First-principles data

DFT (r2SCAN) run on Y-Pt compound Y2Pt (Pnma, orthorhombic) finished: N(EF) = 0.93 per eV per atom
DFT (r2SCAN) run on D022-TiGa3 (I4/mmm, tetragonal) finished: N(EF) = 0.33 per eV per atom